Calculated properties

When gaseous BCl2(Me-amd) (name: dichloro(N,N'-dimethylacetamidinato)borane) is calculated with G0W0@ωB97X-D3(BJ)//ωB97X-D3(BJ), the electron binding energy of occupied level 13, numbered downward from the highest with degenerate levels taken together is 16.5 eV, the electron binding energy of occupied level 14, numbered downward from the highest with degenerate levels taken together is 17.5 eV, the electron binding energy of occupied level 15, numbered downward from the highest with degenerate levels taken together is 17.7 eV and the electron binding energy of occupied level 16, numbered downward from the highest with degenerate levels taken together is 19.0 eV.

When gaseous IrO2F (name: fluorodioxoiridium) is calculated with G0W0@ωB97X-D3(BJ)//ωB97X-D3(BJ) (remark: not checked against measurements), the electron binding energy of occupied level 13, numbered downward from the highest with degenerate levels taken together is 36.5 eV.

When gaseous GaH2(NMe3) (name: dihydrido(trimethylamine)gallium) is calculated with G0W0@ωB97X-D3(BJ)//ωB97X-D3(BJ) (remark: not checked against measurements), the electron binding energy of occupied level 13, numbered downward from the highest with degenerate levels taken together is 23.9 eV, the electron binding energy of occupied level 14, numbered downward from the highest with degenerate levels taken together is 23.9 eV, the electron binding energy of occupied level 15, numbered downward from the highest with degenerate levels taken together is 23.9 eV, the electron binding energy of occupied level 16, numbered downward from the highest with degenerate levels taken together is 24.7 eV, the electron binding energy of occupied level 17, numbered downward from the highest with degenerate levels taken together is 24.7 eV and the electron binding energy of occupied level 18, numbered downward from the highest with degenerate levels taken together is 29.8 eV.

When gaseous Zr(OMe)4(SMe2) (name: (dimethyl sulfide)tetramethoxozirconium) is calculated with G0W0@ωB97X-D3(BJ)//ωB97X-D3(BJ) (remark: not checked against measurements), the electron binding energy of occupied level 13, numbered downward from the highest with degenerate levels taken together is 15.0 eV, the electron binding energy of occupied level 14, numbered downward from the highest with degenerate levels taken together is 15.1 eV, the electron binding energy of occupied level 15, numbered downward from the highest with degenerate levels taken together is 15.3 eV, the electron binding energy of occupied level 16, numbered downward from the highest with degenerate levels taken together is 15.7 eV, the electron binding energy of occupied level 17, numbered downward from the highest with degenerate levels taken together is 19.8 eV and the electron binding energy of occupied level 18, numbered downward from the highest with degenerate levels taken together is 21.4 eV.

When gaseous Cr(CO)4(PH3) (name: tetracarbonyl(phosphine)chromium) is calculated with G0W0@ωB97X-D3(BJ)//ωB97X-D3(BJ) (remark: not checked against measurements), the electron binding energy of occupied level 13, numbered downward from the highest with degenerate levels taken together is 18.5 eV, the electron binding energy of occupied level 14, numbered downward from the highest with degenerate levels taken together is 18.9 eV, the electron binding energy of occupied level 15, numbered downward from the highest with degenerate levels taken together is 21.9 eV, the electron binding energy of occupied level 16, numbered downward from the highest with degenerate levels taken together is 33.8 eV and the electron binding energy of occupied level 17, numbered downward from the highest with degenerate levels taken together is 34.3 eV.

When gaseous Pt(CO)3(PMe3) (name: tricarbonyl(trimethylphosphine)platinum) is calculated with G0W0@ωB97X-D3(BJ)//ωB97X-D3(BJ) (remark: not checked against measurements), the electron binding energy of occupied level 13, numbered downward from the highest with degenerate levels taken together is 18.5 eV, the electron binding energy of occupied level 14, numbered downward from the highest with degenerate levels taken together is 18.9 eV, the electron binding energy of occupied level 15, numbered downward from the highest with degenerate levels taken together is 22.9 eV, the electron binding energy of occupied level 16, numbered downward from the highest with degenerate levels taken together is 24.8 eV and the electron binding energy of occupied level 17, numbered downward from the highest with degenerate levels taken together is 34.3 eV.

We ran G0W0@ωB97X-D3(BJ)//ωB97X-D3(BJ) on gaseous ReO2(NMe2) (name: (dimethylamido)dioxorhenium) (remark: not checked against measurements) and found that its electron binding energy of occupied level 13, numbered downward from the highest with degenerate levels taken together is 17.0 eV, its electron binding energy of occupied level 14, numbered downward from the highest with degenerate levels taken together is 17.5 eV, its electron binding energy of occupied level 15, numbered downward from the highest with degenerate levels taken together is 21.6 eV, its electron binding energy of occupied level 16, numbered downward from the highest with degenerate levels taken together is 24.3 eV, its electron binding energy of occupied level 17, numbered downward from the highest with degenerate levels taken together is 27.9 eV and its electron binding energy of occupied level 18, numbered downward from the highest with degenerate levels taken together is 28.6 eV.

When gaseous In(C5Me5)Me (name: methyl(pentamethylcyclopentadienyl)indium) is calculated with G0W0@ωB97X-D3(BJ)//ωB97X-D3(BJ) (remark: not checked against measurements), the electron binding energy of occupied level 13, numbered downward from the highest with degenerate levels taken together is 14.5 eV, the electron binding energy of occupied level 14, numbered downward from the highest with degenerate levels taken together is 15.1 eV, the electron binding energy of occupied level 15, numbered downward from the highest with degenerate levels taken together is 15.1 eV, the electron binding energy of occupied level 16, numbered downward from the highest with degenerate levels taken together is 16.6 eV, the electron binding energy of occupied level 17, numbered downward from the highest with degenerate levels taken together is 19.6 eV and the electron binding energy of occupied level 18, numbered downward from the highest with degenerate levels taken together is 21.0 eV.

We ran G0W0@ωB97X-D3(BJ)//ωB97X-D3(BJ) on gaseous (SiCl3)2O (name: hexachlorodisiloxane) (remark: not checked against measurements) and found that its electron binding energy of occupied level 13, numbered downward from the highest with degenerate levels taken together is 20.1 eV, its electron binding energy of occupied level 14, numbered downward from the highest with degenerate levels taken together is 25.9 eV, its electron binding energy of occupied level 15, numbered downward from the highest with degenerate levels taken together is 26.7 eV, its electron binding energy of occupied level 16, numbered downward from the highest with degenerate levels taken together is 26.9 eV and its electron binding energy of occupied level 17, numbered downward from the highest with degenerate levels taken together is 32.4 eV.

When gaseous RuCp(allyl) (name: (allyl)(cyclopentadienyl)ruthenium) is calculated with G0W0@ωB97X-D3(BJ)//ωB97X-D3(BJ) (remark: not checked against measurements), the electron binding energy of occupied level 13, numbered downward from the highest with degenerate levels taken together is 17.6 eV, the electron binding energy of occupied level 14, numbered downward from the highest with degenerate levels taken together is 18.1 eV, the electron binding energy of occupied level 15, numbered downward from the highest with degenerate levels taken together is 21.2 eV, the electron binding energy of occupied level 16, numbered downward from the highest with degenerate levels taken together is 22.6 eV, the electron binding energy of occupied level 17, numbered downward from the highest with degenerate levels taken together is 24.7 eV and the electron binding energy of occupied level 18, numbered downward from the highest with degenerate levels taken together is 26.9 eV.

We ran G0W0@ωB97X-D3(BJ)//ωB97X-D3(BJ) on gaseous Ir(hfac)(CO)2 (name: dicarbonyl(hexafluoroacetylacetonato)iridium) (remark: not checked against measurements) and found that its electron binding energy of occupied level 13, numbered downward from the highest with degenerate levels taken together is 16.2 eV, its electron binding energy of occupied level 14, numbered downward from the highest with degenerate levels taken together is 16.3 eV, its electron binding energy of occupied level 15, numbered downward from the highest with degenerate levels taken together is 16.4 eV, its electron binding energy of occupied level 16, numbered downward from the highest with degenerate levels taken together is 16.4 eV, its electron binding energy of occupied level 17, numbered downward from the highest with degenerate levels taken together is 16.8 eV and its electron binding energy of occupied level 18, numbered downward from the highest with degenerate levels taken together is 16.9 eV.

When gaseous MoS2 (name: molybdenum disulfide) is calculated with G0W0@ωB97X-D3(BJ)//ωB97X-D3(BJ) (remark: not checked against measurements), the electron binding energy of occupied level 13, numbered downward from the highest with degenerate levels taken together is 20.2 eV and the electron binding energy of occupied level 14, numbered downward from the highest with degenerate levels taken together is 20.5 eV.

When gaseous HfCpF3 (name: (cyclopentadienyl)trifluorohafnium) is calculated with G0W0@ωB97X-D3(BJ)//ωB97X-D3(BJ) (remark: not checked against measurements), the electron binding energy of occupied level 13, numbered downward from the highest with degenerate levels taken together is 35.1 eV.

We ran G0W0@ωB97X-D3(BJ)//ωB97X-D3(BJ) on gaseous ZrCp2 (name: bis(cyclopentadienyl)zirconium) (remark: not checked against measurements) and found that its electron binding energy of occupied level 13, numbered downward from the highest with degenerate levels taken together is 26.5 eV, its electron binding energy of occupied level 14, numbered downward from the highest with degenerate levels taken together is 33.4 eV, its electron binding energy of occupied level 15, numbered downward from the highest with degenerate levels taken together is 34.6 eV and its electron binding energy of occupied level 16, numbered downward from the highest with degenerate levels taken together is 35.2 eV.

We ran G0W0@ωB97X-D3(BJ)//ωB97X-D3(BJ) on gaseous Pt(CO)3(CNMe) (name: tricarbonyl(methyl isocyanide)platinum) (remark: not checked against measurements) and found that its electron binding energy of occupied level 13, numbered downward from the highest with degenerate levels taken together is 30.4 eV and its electron binding energy of occupied level 14, numbered downward from the highest with degenerate levels taken together is 34.5 eV.

We ran G0W0@ωB97X-D3(BJ)//ωB97X-D3(BJ) on gaseous ICl2 (name: iodine dichloride) (remark: not checked against measurements) and found that its electron binding energy of occupied level 13, numbered downward from the highest with degenerate levels taken together is 22.3 eV, its electron binding energy of occupied level 14, numbered downward from the highest with degenerate levels taken together is 25.1 eV and its electron binding energy of occupied level 15, numbered downward from the highest with degenerate levels taken together is 26.0 eV.

We ran G0W0@ωB97X-D3(BJ)//ωB97X-D3(BJ) on gaseous RuCpMe(CO)2 (name: dicarbonyl(cyclopentadienyl)(methyl)ruthenium) (remark: not checked against measurements) and found that its electron binding energy of occupied level 13, numbered downward from the highest with degenerate levels taken together is 15.5 eV, its electron binding energy of occupied level 14, numbered downward from the highest with degenerate levels taken together is 18.1 eV, its electron binding energy of occupied level 15, numbered downward from the highest with degenerate levels taken together is 18.4 eV, its electron binding energy of occupied level 16, numbered downward from the highest with degenerate levels taken together is 18.5 eV, its electron binding energy of occupied level 17, numbered downward from the highest with degenerate levels taken together is 18.6 eV and its electron binding energy of occupied level 18, numbered downward from the highest with degenerate levels taken together is 18.6 eV.

We ran G0W0@ωB97X-D3(BJ)//ωB97X-D3(BJ) on gaseous Cr(PF3) (name: (trifluorophosphine)chromium) (remark: not checked against measurements) and found that its electron binding energy of occupied level 13, numbered downward from the highest with degenerate levels taken together is 40.2 eV.

We ran G0W0@ωB97X-D3(BJ)//ωB97X-D3(BJ) on gaseous AlMe(SiMe3) (name: methyl(trimethylsilyl)aluminium) (remark: not checked against measurements) and found that its electron binding energy of occupied level 13, numbered downward from the highest with degenerate levels taken together is 22.8 eV.

When gaseous MoF4Cl2 (name: dichlorotetrafluoromolybdenum) is calculated with G0W0@ωB97X-D3(BJ)//ωB97X-D3(BJ) (remark: not checked against measurements), the electron binding energy of occupied level 13, numbered downward from the highest with degenerate levels taken together is 25.9 eV, the electron binding energy of occupied level 14, numbered downward from the highest with degenerate levels taken together is 36.5 eV and the electron binding energy of occupied level 15, numbered downward from the highest with degenerate levels taken together is 37.4 eV.

When gaseous PEt (name: ethylphosphorus) is calculated with G0W0@ωB97X-D3(BJ)//ωB97X-D3(BJ) (remark: not checked against measurements), the electron binding energy of occupied level 13, numbered downward from the highest with degenerate levels taken together is 24.7 eV.

We ran G0W0@ωB97X-D3(BJ)//ωB97X-D3(BJ) on gaseous WSF3 (name: trifluorosulfidotungsten) (remark: not checked against measurements) and found that its electron binding energy of occupied level 13, numbered downward from the highest with degenerate levels taken together is 36.9 eV.